Relaxed structures from a DFT study of Al on Zr's site in HfZrO4 (Pc)

They can include metastable forms and reference structures, such as a clean host or a free molecule. Learned potentials proposed many of the starting structures, and made any amorphous part.

A periodic cell (AlHf24O96Zr23, net moment 1 μB), relaxed in HSE06:
144
Lattice="-5.2731 -10.1022 5.0861 -5.25 5.0511 -10.1482 5.2808 -5.0511 -10.1641" pbc="T T T"
Al -0.386 -1.131 -17.522
O -1.406 -4.877 -16.476
O -1.434 0.13 -16.481
O -0.705 -2.185 -15.956
Hf -2.447 -6.245 -15.216
Hf 0.175 -3.852 -15.213
Hf -2.461 -1.193 -15.198
O -3.81 -5.217 -13.956
O -1.185 0.181 -13.953
O -1.181 -4.873 -13.947
O -3.811 -0.169 -13.938
O -4.535 -7.87 -13.435
O -1.896 -7.252 -13.444
O -4.544 -2.865 -13.422
O 0.713 -2.869 -13.41
O -1.915 -2.191 -13.415
Zr -2.782 -8.937 -12.695
Zr -5.407 -6.235 -12.683
Zr -0.136 -6.232 -12.68
Zr -2.773 -3.875 -12.673
Zr 2.492 -3.869 -12.675
Zr -0.154 -1.188 -12.685
Zr -2.77 1.198 -12.676
O -4.171 -10.327 -11.556
O -1.434 -9.945 -11.417
O -4.039 -5.239 -11.402
O 1.227 -5.234 -11.405
O -1.411 -4.88 -11.402
O 3.859 -4.87 -11.377
O -4.049 -0.18 -11.397
O -1.417 0.179 -11.401
O -3.356 -7.94 -10.867
O -5.995 -7.272 -10.899
O -0.718 -7.26 -10.883
O -3.345 -2.842 -10.878
O 1.91 -2.849 -10.889
O -5.982 -2.196 -10.877
O -0.723 -2.19 -10.867
O -3.369 2.205 -10.858
Hf -2.469 -11.291 -10.167
Hf -5.089 -8.967 -10.195
Hf 0.193 -3.877 -10.151
Hf -5.1 1.178 -10.189
Hf 0.195 -8.917 -10.135
Hf -2.449 -6.251 -10.143
Hf 2.889 -6.236 -10.087
Hf -5.074 -3.868 -10.143
Hf -2.452 -1.162 -10.124
O -3.83 -10.282 -8.934
O -1.182 -9.931 -8.888
O -3.807 -5.216 -8.877
O 1.488 -5.217 -8.874
O -6.436 -4.879 -8.882
O -1.174 -4.88 -8.879
O -3.813 -0.03 -8.861
O -6.417 0.208 -8.858
O -1.166 0.174 -8.871
O 4.193 -4.96 -8.801
O -1.929 -12.285 -8.357
O -4.55 -7.92 -8.366
O 0.741 -7.896 -8.35
O -4.534 -2.827 -8.368
O -7.174 -2.174 -8.35
O -7.19 -7.226 -8.335
O -1.91 -7.24 -8.346
O 3.436 -7.238 -8.261
O 0.711 -2.875 -8.348
O -1.931 -2.165 -8.336
O -4.675 2.505 -8.295
Zr -0.152 -11.298 -7.598
Zr -2.79 -8.922 -7.629
Zr 2.492 -8.916 -7.591
Zr -5.401 -6.248 -7.607
Zr -0.142 -6.23 -7.597
Zr -8.051 -3.858 -7.598
Zr -2.775 -3.865 -7.603
Zr 2.505 -3.866 -7.602
Zr -5.415 -1.181 -7.581
Zr -0.133 -1.199 -7.613
Zr -2.731 1.184 -7.531
O -4.048 -10.282 -6.36
O -9.315 -5.232 -6.369
O 1.21 -10.271 -6.339
O -1.418 -9.914 -6.342
O -4.042 -5.229 -6.331
O 1.206 -5.23 -6.324
O -6.666 -4.851 -6.336
O -1.417 -4.863 -6.33
O -4.056 -0.167 -6.326
O -1.409 0.169 -6.326
O -0.722 -12.305 -5.814
O -3.35 -7.906 -5.813
O 1.905 -7.91 -5.797
O -5.979 -7.258 -5.815
O -0.715 -7.241 -5.802
O 1.913 -2.853 -5.811
O -8.632 -2.825 -5.849
O -3.353 -2.846 -5.81
O -5.98 -2.197 -5.8
O -0.717 -2.192 -5.801
O -3.347 2.164 -5.761
Hf -2.442 -11.285 -5.084
Hf -5.083 -8.929 -5.078
Hf 0.172 -8.928 -5.074
Hf -7.711 -6.204 -5.087
Hf -2.453 -6.229 -5.069
Hf -5.076 -3.877 -5.057
Hf 0.177 -3.869 -5.066
Hf -2.462 -1.184 -5.056
Hf 0.191 -14.011 -5.029
O -8.921 -5.053 -3.94
O -3.819 -10.279 -3.817
O -1.197 -9.93 -3.808
O -3.789 -5.214 -3.794
O -6.378 -4.921 -3.797
O -1.181 -4.877 -3.796
O -3.826 -0.176 -3.791
O -1.193 0.184 -3.795
O -1.925 -12.304 -3.294
O -4.577 -7.914 -3.284
O -7.29 -7.238 -3.267
O -1.928 -7.242 -3.273
O -4.544 -2.859 -3.257
O 0.712 -2.859 -3.272
O -1.925 -2.188 -3.287
Zr -2.791 -8.923 -2.538
Zr -5.409 -6.237 -2.512
Zr -0.157 -6.247 -2.533
Zr -2.784 -3.848 -2.512
Zr -0.155 -1.177 -2.539
O -4.051 -10.277 -1.267
O -1.426 -9.917 -1.259
O -4.066 -5.222 -1.25
O -1.415 -4.869 -1.243
O -6.02 -7.278 -0.753
O -0.74 -2.217 -0.772
O -3.37 -7.886 -0.744
O -3.337 -2.852 -0.682
Hf -2.454 -11.279 0.007
Hf -5.086 -8.924 0.012
Hf -2.461 -6.233 0.018
O -3.829 -10.268 1.254
O -3.817 -5.216 1.281
O -4.56 -7.901 1.773

A periodic cell (AlHf24O96Zr23, charge -1), relaxed in HSE06:
144
Lattice="-5.2731 -10.1022 5.0861 -5.25 5.0511 -10.1482 5.2808 -5.0511 -10.1641" pbc="T T T"
Al -0.313 -1.304 -17.603
O -1.416 -4.885 -16.477
O -1.417 0.123 -16.496
O -0.712 -2.206 -15.978
Hf -2.451 -6.244 -15.217
Hf 0.172 -3.861 -15.218
Hf -2.449 -1.183 -15.218
O -3.807 -5.212 -13.952
O -1.18 0.177 -13.97
O -1.178 -4.871 -13.947
O -3.806 -0.167 -13.936
O -4.531 -7.872 -13.434
O -1.898 -7.242 -13.439
O -4.546 -2.858 -13.41
O 0.708 -2.869 -13.413
O -1.912 -2.19 -13.428
Zr -2.767 -8.937 -12.698
Zr -5.403 -6.241 -12.679
Zr -0.133 -6.228 -12.679
Zr -2.775 -3.864 -12.673
Zr 2.488 -3.863 -12.678
Zr -0.154 -1.185 -12.692
Zr -2.779 1.199 -12.669
O -4.139 -10.364 -11.565
O -1.416 -9.93 -11.417
O -4.041 -5.241 -11.4
O 1.218 -5.222 -11.402
O -1.419 -4.877 -11.401
O 3.853 -4.861 -11.387
O -4.049 -0.15 -11.371
O -1.411 0.18 -11.42
O -3.357 -7.947 -10.873
O -5.995 -7.283 -10.906
O -0.72 -7.256 -10.883
O -3.349 -2.839 -10.878
O 1.909 -2.841 -10.891
O -5.983 -2.201 -10.871
O -0.724 -2.19 -10.88
O -3.336 2.213 -10.862
Hf -2.462 -11.281 -10.174
Hf -5.089 -8.998 -10.227
Hf 0.192 -8.92 -10.139
Hf -2.451 -6.253 -10.147
Hf 2.883 -6.232 -10.085
Hf -5.075 -3.869 -10.14
Hf 0.191 -3.862 -10.142
Hf -2.456 -1.149 -10.132
Hf -5.07 1.259 -10.061
O -3.834 -10.285 -8.941
O -1.191 -9.927 -8.888
O -3.804 -5.218 -8.878
O 1.491 -5.201 -8.875
O -6.435 -4.888 -8.883
O -1.171 -4.884 -8.879
O -6.444 0.182 -8.856
O -1.174 0.18 -8.899
O 4.23 -5.008 -8.82
O -3.813 -0.102 -8.846
O -4.552 -7.925 -8.377
O -4.543 -2.847 -8.354
O -1.926 -2.177 -8.352
O -1.935 -12.277 -8.349
O 0.716 -7.903 -8.349
O -7.188 -7.227 -8.336
O -1.917 -7.235 -8.347
O 3.371 -7.238 -8.284
O 0.714 -2.862 -8.343
O -7.176 -2.189 -8.349
O -4.586 2.352 -8.284
Zr -0.152 -11.3 -7.599
Zr -2.794 -8.92 -7.635
Zr 2.489 -8.911 -7.595
Zr -5.396 -6.256 -7.61
Zr -0.141 -6.231 -7.599
Zr -8.056 -3.863 -7.598
Zr -2.775 -3.861 -7.604
Zr 2.523 -3.879 -7.594
Zr -5.417 -1.182 -7.583
Zr -0.152 -1.176 -7.622
Zr -2.826 1.276 -7.579
O -4.047 -10.278 -6.364
O -9.321 -5.232 -6.37
O 1.2 -10.27 -6.331
O -1.421 -9.912 -6.34
O -4.036 -5.227 -6.33
O 1.211 -5.231 -6.325
O -6.667 -4.855 -6.333
O -1.412 -4.859 -6.328
O -4.069 -0.168 -6.315
O -1.424 0.196 -6.349
O -8.631 -2.822 -5.853
O -0.719 -12.306 -5.812
O -3.34 -7.901 -5.821
O 1.903 -7.908 -5.793
O -5.959 -7.256 -5.822
O -0.712 -7.238 -5.806
O 1.92 -2.86 -5.809
O -3.345 -2.835 -5.816
O -5.981 -2.198 -5.793
O -0.716 -2.181 -5.807
O -3.343 2.168 -5.745
Hf -2.438 -11.285 -5.084
Hf -5.077 -8.928 -5.078
Hf 0.174 -8.92 -5.066
Hf -7.69 -6.207 -5.067
Hf -2.444 -6.229 -5.063
Hf -5.065 -3.868 -5.058
Hf 0.178 -3.86 -5.07
Hf -2.459 -1.153 -5.08
Hf 0.193 -14.019 -5.028
O -8.893 -5.034 -3.949
O -3.814 -10.277 -3.821
O -1.192 -9.937 -3.805
O -3.773 -5.207 -3.79
O -6.356 -4.897 -3.793
O -1.17 -4.87 -3.793
O -3.823 -0.173 -3.789
O -1.196 0.192 -3.804
O -1.915 -12.322 -3.304
O -4.54 -7.911 -3.294
O -7.168 -7.219 -3.269
O -1.911 -7.239 -3.276
O -4.541 -2.852 -3.256
O 0.714 -2.846 -3.284
O -1.923 -2.178 -3.293
Zr -2.782 -8.916 -2.537
Zr -5.388 -6.237 -2.518
Zr -0.146 -6.217 -2.504
Zr -2.766 -3.842 -2.503
Zr -0.16 -1.172 -2.544
O -4.051 -10.278 -1.273
O -1.424 -9.924 -1.256
O -4.056 -5.214 -1.243
O -1.427 -4.873 -1.24
O -3.369 -7.886 -0.751
O -0.736 -2.208 -0.767
O -6.002 -7.251 -0.733
O -3.344 -2.843 -0.685
Hf -2.454 -11.283 0.009
Hf -5.096 -8.923 -0.005
Hf -2.459 -6.222 0.017
O -3.832 -10.267 1.248
O -3.829 -5.218 1.285
O -4.568 -7.905 1.774
